First-principles data

formula	functional	remark	highest occupied level relative to the bulk valence band maximum [eV]	lowest empty level relative to the bulk conduction band minimum [eV]
Σ11 (995)/(-3 -3 13)[1-10] asymmetric tilt grain boundary in diamond-cubic Si	DFT (PBEsol)	from thin grains and few k-points, so it can be tenths of an eV off	-0.06	0.06